First-principles data

ScSnH in P6̄m2, #187 by r²SCAN → volume 16 Å³ per atom
Sr2CuCl6 in P21/c by r2SCAN+rVV10 → electron density of states mass 10 m_e, effective density of conduction states at 300 K 7.9e+20 per cm³, distance to the next conduction band of its spin 0.00 eV, distance to the conduction bottom of the other spin 4.29 eV, hole mass 12 m_e, hole density of states mass 5.5 m_e